DFT results

Crystal, Symmetry, Method, Result
BiSrNaSe3, "P2_1/m, #11", r2SCAN+rVV10 shifted to the HSE06 gap, n_∞ 2.76; clamped-ion dielectric permittivity ε(∞) 7.59; refractive index at 589 nm 3.12; long-wavelength refractive-index anisotropy 0.144; Δn(589 nm) 0.265; photon energy hν at the 1 per micron onset of direct absorption 2.44 eV
CsSrBi, P4/nmm, r2SCAN+rVV10 shifted to the HSE06 gap, n_∞ 2.57; clamped-ion dielectric permittivity ε(∞) 6.62; refractive index at 589 nm 3.40; long-wavelength refractive-index anisotropy 0.008; Δn(589 nm) 0.409; photon energy hν at the 1 per micron onset of direct absorption 1.78 eV
V4Ba3O13, "C2/c, #15", r2SCAN shifted to the HSE06 gap, n_∞ 1.91; clamped-ion dielectric permittivity ε(∞) 3.63; refractive index at 589 nm 1.95; long-wavelength refractive-index anisotropy 0.057; Δn(589 nm) 0.062; Abbe no. 27
Cs2Ga3, I4/mmm, r2SCAN shifted to the HSE06 gap, n_∞ 3.98; clamped-ion dielectric permittivity ε(∞) 15.8; refractive index at 589 nm 4.62; long-wavelength refractive-index anisotropy 0.462; Δn(589 nm) 0.340; photon energy hν at the 1 per micron onset of direct absorption 0.99 eV
U2Tl2Se5, "Cmce, #64", r2SCAN+rVV10 shifted to the HSE06 gap, n_∞ 3.16; clamped-ion dielectric permittivity ε(∞) 10.0; refractive index at 589 nm 3.41; long-wavelength refractive-index anisotropy 0.307; Δn(589 nm) 0.282; photon energy hν at the 1 per micron onset of direct absorption 1.37 eV
CeLa3Cs3S8, "R-3m, #166", r2SCAN+rVV10 shifted to the HSE06 gap, n_∞ 2.10; clamped-ion dielectric permittivity ε(∞) 4.42; refractive index at 589 nm 2.23; long-wavelength refractive-index anisotropy 0.139; Δn(589 nm) 0.196; photon energy hν at the 1 per micron onset of direct absorption 2.75 eV
YNaFr2F6, "Fm-3m, #225", r2SCAN shifted to the HSE06 gap, n_∞ 1.54; clamped-ion dielectric permittivity ε(∞) 2.38; refractive index at 589 nm 1.55; Abbe no. 83; photon energy hν at the 1 per micron onset of direct absorption 8.59 eV; calculated offset of the absorption onset above the band gap 0.01 eV
RuMg2H6, "Fm-3m, #225", r2SCAN shifted to the HSE06 gap, n_∞ 2.18; clamped-ion dielectric permittivity ε(∞) 4.75; refractive index at 589 nm 2.23; Abbe no. 32; photon energy hν at the 1 per micron onset of direct absorption 5.42 eV; calculated offset of the absorption onset above the band gap 0.88 eV